Formula & Space group & Theory & Remark & net magnetization [μ_B/atom] \\
\hline
ScSrO & Cmcm & r2SCAN & - & 0.00 \\
In3Li & Pnma & r2SCAN & - & 0.00 \\
VRuYO6 & P2/c & r2SCAN & - & 0.00 \\
RhBiO3 & Pnma & r2SCAN & - & 0.00 \\
CuSO4·3H2O & Cc & r2SCAN & the magnetic order is undecided & 0.07 \\
Nb6MnPd & Pm-3 & r2SCAN & - & 0.00 \\
AlMnSi & I4mm & r2SCAN & the magnetic order is undecided & 0.00 \\
CoSiTe4 & P2/c & r2SCAN+rVV10 & - & 0.00 \\